Computed values

Crystal; Case; Functional; Remark; Result
SiH₄(ad) → SiH₃(ad) + H(ad) on Co/Si-terminated CoSi(100) precovered with CO at 3.4 × 10¹⁴ cm⁻²; supercell area of 1.17 nm²; r2SCAN+rVV10//rev-vdW-DF2; "the same calculation in rev-vdW-DF2 missed its lab check on clean surfaces' barriers; the slab's lower magnetic state isn't used"; "activation energy of the reverse reaction from the separately adsorbed products 0.58 eV; energy of the activated complex relative to the reactant in the gas phase -1.24 eV"
the reaction SiH4* → SiH3* + H* on Rh(111) precovered with 2.5 Me-amd per nm²; 1.57 nm² cell, Me-amd: N,N'-dimethylacetamidinate; r2SCAN+rVV10//rev-vdW-DF2; "the same calculation in rev-vdW-DF2 missed its lab check on clean surfaces' barriers; a bond is so stretched that an adsorbate may be little more than its pieces; the path may rise further; only an estimate, as no saddle converged; the slab's lower magnetic state isn't used"; activation energy of the reverse reaction from the separately adsorbed products 3.22 eV